Cp2Ni/HCOOH thermal ALD process for Ni on a Ni(111) surface, doses: 10 Pa for 2 s then 100 Pa for 10 s, with 5 s purges | a mean-field microkinetic model on rev-vdW-DF2 (worse than guessing on published processes) (remark: this model missed its lab check; may miss an oxide, with no Hubbard U; the model has no sink for the precursor's carbon, so any that stays limits growth; self-limited growth) | net Ni growth per cycle (400 °C) 1.8 atoms/nm²
thermal ALD of NiSi on Ni/Si-terminated NiSi(111) from Ni(dmap)2, then SiH2Cl2, doses: 10 Pa for 2 s then 100 Pa for 10 s, with 5 s purges, dmap: 1-dimethylamino-2-propoxide | a mean-field microkinetic model on optB88-vdW//rev-vdW-DF2 (worse than guessing on published processes) (remark: this model missed its lab check; the precursor already loosens a ligand as it lands; the model has no sink for the precursor's carbon, so any that stays limits growth; some by-products' volatility is assumed; saturation is unsure, as dense layers rebuild the surface; no growth of NiSi, with solid SiO2 favoured; that may be false, as this functional puts deposition too far uphill) | net Ni growth per cycle (400 °C) 0.0068 atoms/nm² | net Si growth per cycle (400 °C) 0.00 atoms/nm²